Calculated properties

Task: estimate the HSE06 result for Mn2Fe2Pd3Ni (F222) (remark: doubtful: it includes the strain energy of another functional's geometry).
Answer: ΔH_mix relative to Mn4Pd3Ni (I4/mmm) and Fe4Pd3Ni (I4/mmm) 67.63 meV per atom